DFT results

Q: What does r2SCAN ΔSCF on r2SCAN+rVV10 geometries give for a surface Rh atom (bonded to 9 Rh, and to Cl of the adsorbate; 0.1 Å above the adsorbate-free surface's top heavy atom) beside intact adsorbed HCl on clean Rh(111) (adsorbate coverage of 1.01 per nm²) (remark: at best metastable, as a reacted form is lower)?
A: The core-level Rh 3d5/2 binding energy (from the Fermi level, calibrated to one measured line) is 306.91 eV, the core-level Rh 3d5/2 binding-energy shift (relative to the substrate's own line) is -0.31 eV, the initial-state part of the Rh 3d5/2 shift (relative to the substrate's own line) is -0.38 eV and the final-state (screening) part of the Rh 3d5/2 shift (relative to the substrate's own line) is 0.07 eV.